When MgNiSi (No. 129) is calculated with PET-OMat-S (machine-learned potential), the volume is 15.2 Å^3/atom. We ran PBEsol on a (10-10) film of AlSiO3 (≈8-Å-thick layer with the outermost O substituted by Te, indices in the ordered crystal's lattice basis) and found that its IP is 3.60 eV.